We ran r2SCAN+rVV10 on EtSH adsorbed on hydroxylated β-Ga2O3(010), with 5.8 terminal OH and 5.8 bridging OH per nm² (coverage 0.73 per nm², intact) and found that its shortest bond length between an S atom of the adsorbate and an Ga atom of the surface is 2.60 Å, its minimum H-bond length, adsorbate S-H···O (H···acceptor distance) is 1.96 Å and its maximum change in S–H bond length upon adsorption is 0.018 Å. We ran r2SCAN+rVV10 on EtSH adsorbed on bare amorphous InGaZnO4 (coverage 0.86 per nm², intact) (remark: one small patch, and a learned potential made the glass; at best metastable, as a reacted form is lower in r2SCAN+rVV10) and found that its shortest bond length between an S atom of the adsorbate and an Ga atom of the surface is 2.56 Å, its maximum change in S–C bond length upon adsorption is 0.014 Å and its maximum change in S–H bond length upon adsorption is 0.011 Å.